compound; space group; functional; remark; calculated Eg [eV]
Y2AuGe; Amm2; DFT (r2SCAN); -; 0.00
Ba4Ni3C5; C2/m; hybrid DFT (HSE06); -; 0.00
LaMoPO; P4/nmm; DFT (r2SCAN); -; 0.00
Ba2Mg15Al2; R-3m; DFT (r2SCAN); -; 0.00
Ca3AgC; P-1; hybrid DFT (HSE06); -; 0.00
La3IrGa3Sn2; P-62m; DFT (r2SCAN); -; 0.00
Sc9ZrAl2; P4/mmm; DFT (r2SCAN); -; 0.00
Ba3Zn2As2P2; C2/m; hybrid DFT (HSE06); -; 0.00
Rb4RuO4; I4/m; hybrid DFT (HSE06); -; 2.19
SrTm2S4; Pnma; hybrid DFT (HSE06); 4f levels left out; 2.73
LuAgTe2; P-3m1; hybrid DFT (HSE06); -; 1.24
K3Bi2PuS6; C2/m; hybrid DFT (HSE06); -; 2.72